Calculated properties

Calculations on substitutional Ag on one Si site 2.7 Å below the Si-terminated IrSi(011) surface (lattice parameters b < a < c) with BEEF-vdW on rescaled rev-vdW-DF2 geometries (remark: the same calculation in rev-vdW-DF2 missed its lab check on pure metals; reference state: a whole plane shifted sideways, so it may depend on the slab's size) yield a segregation energy (from the like site 4.5 Å deep, negative if this site is favored) of -0.10 eV.

Calculations on substitutional Au on the Al site at the (111) intrinsic stacking fault in Al (aluminum) (Fm-3m) with PBEsol on rescaled r2SCAN geometries (VASP) (remark: not checked against measurements) yield a segregation energy (on the site nearest the fault plane, negative if bound) of 0.016 eV and a segregation energy (on the lowest site near the fault, negative if bound) of -0.041 eV.

With PBEsol on r2SCAN geometries, we obtain for V substituting for Ta at the (0001) stacking fault in TaSi2 (tantalum disilicide) (P6_222) (displacement vector 1/6[2-1-10]) (remark: not checked against measurements) a segregation energy (on the site nearest the fault plane, negative if bound) of 0.168 eV and a segregation energy (on the lowest site near the fault, negative if bound) of 0.025 eV.

Calculations on Ir on Nb's site at the coherent twin boundary on (112) in Nb (Im-3m) (after sliding sideways from the ideal structure) with r2SCAN meta-GGA (remark: not checked against measurements) yield a segregation energy (on the site nearest the fault plane, negative if bound) of 0.168 eV and a segregation energy (on the lowest site near the fault, negative if bound) of 0.116 eV.

Calculations on Mn on Mo's site at the top of the slip by 1/2[11-1] on (112) in Mo (Im-3m) with RPBE on r2SCAN geometries (remark: not checked against measurements) yield a segregation energy (on the site nearest the fault plane, negative if bound) of -0.339 eV.

Calculations on substitutional Nb on the Ag site at the maximum of the generalized stacking fault energy (GSFE) curve for 1/6[11-2] slip on the (111) plane in Ag (silver) (Fm-3m) with PBEsol on r2SCAN geometries (remark: not checked against measurements; this method finds another magnetic state) yield a segregation energy (on the site nearest the fault plane, negative if bound) of 0.071 eV and a segregation energy (on the lowest site near the fault, negative if bound) of 0.009 eV.

With PBEsol on rescaled r2SCAN geometries (VASP), we obtain for cadmium on a boron site at a coherent twin boundary (CTB) on (111) in BAs (boron arsenide) (F-43m) (twinned by rotation, not reflection, net charge -1) (remark: not checked against measurements; uncertain by about 0.005 eV from the potential step across the fault) a segregation energy (on the site nearest the fault plane, negative if bound, from the side of the polar fault on which the guest's energy is lower) of -0.151 eV.

Calculations on Bi_N at the (11-20) prismatic stacking fault in GaN (gallium nitride) (P6_3mc) (fault vector 1/2[1-101], defect charge q = 0) with r2SCAN meta-GGA (remark: not checked against measurements) yield a segregation energy (on the site nearest the fault plane, negative if bound) of -1.330 eV.

Calculations on interstitial H atom at an intrinsic stacking fault (ISF) on (111) in Ir (iridium) (Fm-3m) with RPBE on r2SCAN geometries (remark: not checked against measurements) yield a segregation energy (on the lowest site in the fault, negative if bound) of -0.001 eV.

With RPBE on r2SCAN geometries, we obtain for cadmium on a tungsten site at a coherent twin boundary (CTB) on (112) in W (tungsten) (Im-3m) (remark: not checked against measurements) a segregation energy (on the site nearest the fault plane, negative if bound) of -0.143 eV and a segregation energy (on the lowest site near the fault, negative if bound) of -0.394 eV.

Calculations on one Cl atom filling a single Ni vacancy 1.4 Å beneath the Al-terminated (100) facet of NiAl with rev-vdW-DF2 (remark: this method missed its lab check on pure metals; metastable, as the impurity lies over 1 eV lower away from the site) yield a segregation energy (from the like site 4.3 Å deep, negative if this site is favored) of -0.39 eV.

With RPBE on r2SCAN geometries, we obtain for molybdenum on a rhodium site at a coherent twin boundary (CTB) on (111) in Rh (rhodium) (Fm-3m) (remark: not checked against measurements) a segregation energy (on the site nearest the fault plane, negative if bound) of -0.065 eV and a segregation energy (on the lowest site near the fault, negative if bound) of -0.085 eV.

With r2SCAN meta-GGA, we obtain for substitutional Si solute on the In site at the (0001) deformation fault (I2) in InN (indium nitride) (P6_3mc) (charge state +1) (remark: not checked against measurements) a segregation energy (on the site nearest the fault plane, negative if bound, from the side of the polar fault on which the guest's energy is lower) of 0.125 eV and a segregation energy (on the lowest site near the fault, negative if bound, from the side of the polar fault on which the guest's energy is lower) of 0.001 eV.

Calculations on Se_Cu at the ESF on the (111) plane in Cu (copper) (Fm-3m) with PBEsol on r2SCAN geometries (remark: not checked against measurements) yield a segregation energy (on the site nearest the fault plane, negative if bound) of -0.165 eV.

With RPBE on rescaled rev-vdW-DF2 geometries, we obtain for substitutional Mo at the Si site 0.6 Å below the Co/Si-terminated CoSi(100) surface (remark: the same calculation in rev-vdW-DF2 missed its lab check on pure metals) a segregation energy (from the like site 4.4 Å deep, negative if this site is favored) of -0.44 eV.

Calculations on substitutional Mg on the Pt site at the (111) intrinsic stacking fault in Pt (platinum) (Fm-3m) with RPBE on r2SCAN geometries (remark: not checked against measurements) yield a segregation energy (on the site nearest the fault plane, negative if bound) of -0.035 eV and a segregation energy (on the lowest site near the fault, negative if bound) of -0.066 eV.